With r²SCAN+rVV10, we obtain for Sr$_{2}$InNpS$_{6}$ in P2$_{1}$/c, #14 a minimum Np–S interatomic distance of 2.58 Å, a minimum In–S interatomic distance of 2.59 Å and a minimum Sr–S interatomic distance of 2.96 Å. Calculations on Pr$_{4}$Ni$_{7}$In$_{8}$ in Cmmm, #65 with r²SCAN yield a nearest-neighbour Ni–Ni distance of 2.39 Å, a minimum Ni–In interatomic distance of 2.48 Å and a minimum Pr–Ni interatomic distance of 2.84 Å. Calculations on BaGa$_{7}$ in C2/m, #12 with r²SCAN yield a nearest-neighbour Ga–Ga distance of 2.43 Å and a minimum Ba–Ga interatomic distance of 3.49 Å. With r²SCAN, we obtain for Zr2Co2Ni in C2/c a nearest-neighbour Co–Co distance of 2.29 Å, a minimum Co–Ni interatomic distance of 2.42 Å and a minimum Zr–Co interatomic distance of 2.63 Å. With r²SCAN+rVV10, we obtain for NaPbBiS$_{3}$ in P2$_{1}$/m, #11 a minimum Bi–S interatomic distance of 2.76 Å, a minimum Pb–S interatomic distance of 2.85 Å and a minimum Na–S interatomic distance of 2.89 Å. Calculations on Ca$_{3}$UNp$_{2}$N$_{6}$ in C2/m, #12 with r²SCAN yield a minimum U–N interatomic distance of 2.31 Å, a minimum Np–N interatomic distance of 2.41 Å and a minimum Ca–N interatomic distance of 2.55 Å. With r²SCAN, we obtain for Co$_{2}$Pd$_{8}$Pt in C2/m, #12 a minimum Co–Pd interatomic distance of 2.61 Å, a nearest-neighbour Pd–Pd distance of 2.68 Å and a minimum Pd–Pt interatomic distance of 2.73 Å. Calculations on MgRh$_{4}$Zn$_{2}$Al in P4/mmm, #123 with r²SCAN yield a minimum Rh–Al interatomic distance of 2.57 Å, a minimum Rh–Zn interatomic distance of 2.57 Å and a minimum Mg–Rh interatomic distance of 2.63 Å. With r²SCAN, we obtain for Mg$_{6}$CoGa$_{2}$ in Imm2, #44 a nearest-neighbour Co–Co distance of 2.29 Å, a minimum Mg–Co interatomic distance of 2.59 Å and a minimum Mg–Ga interatomic distance of 2.81 Å. With r²SCAN, we obtain for Rb$_{3}$Ac(BO$_{3}$)$_{2}$ in P$\bar{3}$m1, #164 a minimum B–O interatomic distance of 1.39 Å, a minimum Ac–O interatomic distance of 2.50 Å and a minimum Rb–O interatomic distance of 2.87 Å. Calculations on ZrRuIrSn in I-4m2 with r²SCAN yield a minimum Ru–Sn interatomic distance of 2.82 Å, a minimum Zr–Ir interatomic distance of 2.82 Å and a minimum Zr–Ru interatomic distance of 2.82 Å. Calculations on Fe$_{16}$SiC$_{4}$ in C2/m, #12 with r²SCAN yield a minimum Fe–C interatomic distance of 1.96 Å and a minimum Fe–Si interatomic distance of 2.42 Å. With r²SCAN, we obtain for TiNiCu$_{2}$ in F$\bar{4}$3m, #216 a minimum Ni–Cu interatomic distance of 2.52 Å, a minimum Ti–Cu interatomic distance of 2.52 Å and a minimum Ti–Ni interatomic distance of 2.52 Å. Calculations on Hf$_{2}$FeSb in P2$_{1}$/m, #11 with r²SCAN yield a minimum Fe–Sb interatomic distance of 2.61 Å and a minimum Hf–Fe interatomic distance of 2.62 Å. Calculations on Ni$_{2}$V$_{3}$W(PO$_{4}$)$_{6}$ in P1, #1 with r²SCAN+U yield a minimum P–O interatomic distance of 1.49 Å, a minimum W–O interatomic distance of 1.91 Å, a minimum V–O interatomic distance of 1.92 Å and a minimum Ni–O interatomic distance of 2.08 Å. With r²SCAN, we obtain for Cs$_{2}$NaCdF$_{6}$ in Fm$\bar{3}$m, #225 a minimum Cd–F interatomic distance of 2.15 Å, a minimum Na–F interatomic distance of 2.31 Å and a minimum Cs–F interatomic distance of 3.15 Å. Calculations on Y$_{4}$MgRu$_{2}$Zn in R$\bar{3}$m, #166 with r²SCAN yield a minimum Y–Zn interatomic distance of 2.98 Å, a minimum Y–Ru interatomic distance of 3.00 Å and a minimum Y–Mg interatomic distance of 3.06 Å. With r²SCAN, we obtain for Fe$_{5}$Co$_{6}$Ga in Immm, #71 a minimum Fe–Co interatomic distance of 2.44 Å and a minimum Co–Ga interatomic distance of 2.48 Å. Calculations on C$_{10}$H$_{13}$ClN$_{6}$O$_{3}$ in P$\bar{1}$, #2 with r²SCAN+rVV10 yield a minimum H–O interatomic distance of 0.98 Å, a minimum H–N interatomic distance of 1.02 Å, a minimum C–H interatomic distance of 1.08 Å, a minimum C–N interatomic distance of 1.16 Å, a minimum C–O interatomic distance of 1.32 Å and a nearest-neighbour C–C distance of 1.39 Å. Calculations on AgMgPt$_{2}$O$_{6}$ in Cmmm, #65 with r²SCAN yield a minimum Pt–O interatomic distance of 2.01 Å, a minimum Ag–O interatomic distance of 2.06 Å and a minimum Mg–O interatomic distance of 2.20 Å. With r²SCAN, we obtain for WFe2Ni2 in C2/m a minimum Fe–Ni interatomic distance of 2.53 Å and a minimum W–Fe interatomic distance of 2.56 Å. With r²SCAN+U, we obtain for Ti$_{2}$O$_{2}$(PO$_{4}$) in C2/m, #12 a minimum P–O interatomic distance of 1.53 Å and a minimum Ti–O interatomic distance of 1.75 Å. Calculations on Li$_{4}$Ni$_{3}$Mn$_{3}$Te$_{2}$O$_{16}$ in Cm, #8 with r²SCAN+U yield a minimum Li–O interatomic distance of 1.77 Å, a minimum Mn–O interatomic distance of 1.82 Å, a minimum Te–O interatomic distance of 1.90 Å and a minimum Ni–O interatomic distance of 1.96 Å. Calculations on C$_{8}$H$_{6}$N$_{2}$O$_{3}$S in P2$_{1}$2$_{1}$2$_{1}$, #19 with r²SCAN+rVV10 yield a minimum C–H interatomic distance of 1.08 Å, a minimum C–N interatomic distance of 1.15 Å, a minimum O–N interatomic distance of 1.22 Å, a nearest-neighbour C–C distance of 1.39 Å and a minimum O–S interatomic distance of 1.49 Å.